Calculated properties

## Si–H cleavage reaction of SiH₂(OH)-H with HF₂⁻ in water, 3 further explicit waters, etchant at 1 mol/L, associative path
r2SCAN-D4/SMD//B3LYP-D4 results
remark: this method missed its lab check
activation free energy at 25 °C (largest rise from the reactants or any earlier minimum): 38.6 kJ mol⁻¹
log10 of the Eyring rate constant per bond (s⁻¹) at 25 °C and 1 M etchant: 6.0

## hydroxylated (-111) face of monoclinic-phase HfO₂ with singly coordinated OH at 2.3 nm⁻² and bridging OH at 2.3 nm⁻², band of the torsion of OH bonded to Hf (mixed with the motion of the slab's own bonds; one mode per cell) at the reacting site before the step O-H* + SiCl4 → O-SiCl3* + HCl, 1.3 nm² cell
rev-vdW-DF2 results
remark: not checked against measurements; less sure, as it couples to atoms that were held
surface-normal component of the infrared intensity per cell: 17 km/mol

## hydroxylated wurtzite ZnO(0001), with 5.6 bridging OH per nm², O atom (in C2H5OZn; bonded to C and Zn, and to Zn of the surface) of the adsorbed product of the step O-ZnEt* + H2O2 → O-Zn(OEt)* + H2O (earlier: ZnEt2 binds at O-H and loses Et as C2H6), coverage 0.92 per nm²
r2SCAN+rVV10 results
remark: the slab has an unscreened polarization field; the product may have lower forms
O–C bond length: 1.41 Å
O–Zn bond length: 1.98 Å
O–Zn(surf) bond length: 1.98 Å
height above the topmost non-hydrogen atom of the adsorbate-free surface: 0.7 Å

## α-cristobalite SiO2(101) with 4.9 single silanols per nm², reaction O-TaCl4* + AlEt3 → O-TaEtCl3* + AlEt2Cl (ligand swap with a co-reactant; following O-H* + TaCl5 → O-TaCl4* + HCl; the grafted Ta is bonded to one O and one OH of the surface), 1.63 nm² cell
RPBE//r2SCAN+rVV10 results
remark: not checked against measurements
energy of adsorption before reaction, with negative values for bound states: 0.12 eV
reaction energy after desorption of the gaseous product, relative to the separated reactants: -0.62 eV
reaction energy ΔE, separated reactants → separated products, at the most favorable site found: -0.44 eV
reaction energy ΔE, separated reactants → adsorbed products (before desorption): -0.46 eV
product desorption energy: -0.15 eV

## pristine Si(001)(2×1), band of the Si-H stretch of SiH bonded to B, two Si and Sn (one mode per cell) at the reacting site after the step BH3(g) → BH2* + H* (at the two atoms of one dimer (bare Si and bare Sn)), 2.4 nm² cell
r2SCAN+rVV10 results
remark: the product may have lower forms
ω_harm: 2078 1/cm
anharmonic frequency (Morse estimate): 1992 1/cm
harmonic frequency ω of the deuterated analog (D for H): 1494 1/cm

## bare NiO(100) surface, etch step SOCl2(g) → Cl (on 1 Ni) + SOCl (on 2 Ni and 1 O), with the surface's Ni-O parted (SOCl2 breaking its S-Cl bond), 1.38 nm² cell
rev-vdW-DF2//r2SCAN+rVV10 results
remark: not checked against measurements; no Hubbard U
energy of the product relative to the separated reactants: -1.58 eV

## amorphous In2O3, In atom (with a share of the trapped electrons; neighbours O at 2.15, 2.23, 2.26, 2.29 and 2.33 Å; nearest metal In at 3.05 Å; 2.22 Å from the defect) at an O vacancy holding one H (charge -1; as H on metal; the missing O was bonded to 4 In; nearest metals In at 1.9 Å, In at 2.2 Å, In at 2.4 Å, In at 2.4 Å and In at 3.4 Å)
HSE06 on r2SCAN geometries results
remark: such values missed their lab check, which had only other elements; a learned potential made the glass; it may ionize in a larger cell; metals trap two of the electrons, and in HSE06 such forms are almost never as stable as charge +1; includes a lasting rearrangement of the glass; the sign means little, as η is near 1
C_Q (e²qQ/h) of ¹¹⁵In: 159 MHz
EFG tensor asymmetry: 0.87

## hydroxylated m-ZrO₂(-111) surface with 4.5 nm⁻² of bridging OH, reaction O-Ti(NMe2)3* + H2O → O-Ti(NMe2)2(OH)* + HNMe2 (co-reactant's ligand exchange; following O-H* + Ti(NMe2)4 → O-Ti(NMe2)3* + HNMe2; the grafted Ti is bonded to two O of the surface), 1.33 nm² cell
r2SCAN+rVV10 results
saddle-point distance R(H···N) of the bond formed in the reaction: 1.34 Å
saddle-point distance R(Ti···O) of the bond formed in the reaction: 2.49 Å
saddle-point distance R(O···H) of the bond broken in the reaction: 1.18 Å
saddle-point distance R(Ti···N) of the bond broken in the reaction: 2.13 Å
lower limit on ν_i of the TS imaginary mode: 897 1/cm

## alpha-Al₂O₃, Mg on the Al site (MgAl), charge +1, spin 1, about C1 symmetry, nucleus: Al with 6 O at 1.83 to 1.99 Å, 6.6 Å from the atom with the most spin
r2SCAN on HSE06 geometries results
remark: the isotropic part lacks core polarization
isotropic component of the aluminum-27 hyperfine interaction: -9.78 MHz
²⁷Al dipolar hyperfine coupling b (A_∥ = a_iso + 2b): 0.27 MHz

## beta-Si3N4 in P63/m, C on N's site, 2c (on the threefold axis) N site, charge +1, C relaxed off the site, no free-carrier scattering, 1e20 defects/cm³
HSE06 (partly with r2SCAN force constants) + T-matrix and Boltzmann transport results
remark: the same calculation in r2SCAN missed its lab check on dopants that give free carriers; the defect's scattering is probably a little low; this method makes the pure crystal's conductivity far too high
lattice thermal conductivity perpendicular to the c axis at 300 K: 105 W/m-K
κ_L ∥ c at 300 K: 209 W/m-K

## Ga1 In1 O4 Zn1 in R3m, rhombohedral, Pb on the Zn site (PbZn), ordered model, charge +2, no free-carrier scattering, 1e20 defects/cm³
HSE06 (partly with r2SCAN force constants) + T-matrix and Boltzmann transport results
remark: the same calculation in r2SCAN missed its lab check on dopants that give free carriers; the defect's scattering is probably a little low; the real, disordered material conducts heat much less well
lattice thermal conductivity perpendicular to the c axis at 300 K: 18.8 W/m-K
κ_L ∥ c at 300 K: 13.4 W/m-K

## N3 Ta4 in I4/mmm, tetragonal, diffusion of interstitial Pd, vacancy-ordered rock-salt structure
optB86b-vdW on r2SCAN geometries results
remark: not checked against measurements
migration barrier within the (001) plane: 4.19 eV
upper bound on the migration barrier for three-dimensional diffusion: 4.66 eV
formation energy of the highest transition state for Pd migration, referenced to bulk Pd: 8.65 eV

## 4H-SiC in P63mc, vanadium (V, which isn't a vacancy) on Si's site next to a vacancy of C, 4H polytype, charge 0, spin 1/2, on the hexagonal site of C and the hexagonal site of Si, about Cs symmetry, nucleus: Si with 4 C at 1.87 to 1.89 Å, 5.17 Å from the atom with the most spin, mean of 2 alike
DD-PBE0 on HSE06 geometries results
Voronoi spin population of the atom: -0.007 electrons

## amorphous In-Ga mixed oxide with a molar In-to-Ga ratio of 1:1, O atom (bonded to 2 In and 1 Ga; 3.05 Å from the defect) at an O vacancy (charge 0; the missing O was bonded to 1 In and 2 Ga; nearest metals Ga at 1.4 Å, In at 1.9 Å, Ga at 2.2 Å, In at 3.6 Å and Ga at 3.7 Å)
r²SCAN results
remark: such values missed their lab check; a learned potential made the glass
¹⁷O QCC (C_Q): 2.12 MHz
EFG tensor asymmetry: 0.82

## clean p(2×2)-reconstructed Ge(100) surface with asymmetric (buckled) dimers after uptake of 1.6 I atoms/nm², reaction HI(g) → I(surface) + 1/2 H2(g), 1.28 nm² cell
r2SCAN+rVV10 results
remark: this method missed its lab check on metals
average reaction energy from zero to this coverage: -1.64 eV

## gaseous InMe2(OiPr), name: isopropoxodimethylindium
binary-encounter-Bethe (BEB) theory on G0W0 levels//ωB97X-D3(BJ) results
remark: not checked against measurements
total electron ionization cross section at 10 eV: 0.171 Å²
total electron ionization cross section at 12 eV: 0.906 Å²
total electron ionization cross section at 15 eV: 3.04 Å²
total electron ionization cross section at 20 eV: 7.90 Å²
total electron ionization cross section at 30 eV: 14.8 Å²
total electron ionization cross section at 50 eV: 20.6 Å²

## Al1 N1, B-Ca pair (BAl–CaAl), charge +1, C1 symmetry, atom: the defect's B, with 3 N as neighbours
r²SCAN results
largest eigenvalue of the on-site force-constant matrix (all other atoms held fixed): 35.6 eV/Å²
on-site force constant along the intermediate principal axis (all other atoms fixed): 25.4 eV/Å²
lowest eigenvalue of the single-atom Hessian (all other atoms frozen): 17.0 eV/Å²

## molybdenite (MoS₂) in P6₃/mmc, hexagonal, Re on the Mo site (ReMo), net spin 0 μB at charge +1 and 1 μB at charge 0
r²SCAN results
remark: such energies were too low in their lab check
E_abs for electron photoemission to the conduction band from q = 0 (vertical): 0.38 eV
vertical emission energy for recombination of a valence band hole with the defect in charge state 0: 0.61 eV

## capacitor at V = 0 (film: wurtzite Al₀.₆₇Sc₀.₃₃N (0001), both electrodes: TiN (111) with Ti termination), 8 cation planes thick, ordered alloy with zigzag chains of the rarer cation, rock-salt TiN strained to fit the film, abrupt single-domain model, polarized from bottom to top, with one added H atom in the top electrode, one per 55 Å², neutral cell, planes counted from the interface that the polarization points away from
r2SCAN+rVV10 results
remark: not checked against measurements; the electrode is strained by up to 5.6%
mean net Bader charge on the cations of cation layer 1: 2.15 e
mean net Bader charge on the cations of cation layer 2: 2.23 e
mean net Bader charge on the cations of cation layer 3: 2.23 e
mean net Bader charge on the cations of cation layer 4: 2.23 e
mean net Bader charge on the cations of cation layer 5: 2.23 e
mean net Bader charge on the cations of cation layer 6: 2.23 e

## Mo in Im-3m, cubic, Si-F complex (substitutional Si and off-center substitutional F on two Mo sites), 108-site supercell, 3.34 Å apart, on lattice sites 2.73 Å apart, sharing 1 host neighbour, F beside 5 Mo
RPBE on rescaled r2SCAN geometries results
remark: the same calculation in r2SCAN missed its lab check on indium's pairs in Cu and Ag; may include binding to the vacancy beside F
E_b (positive if bound): 0.103 eV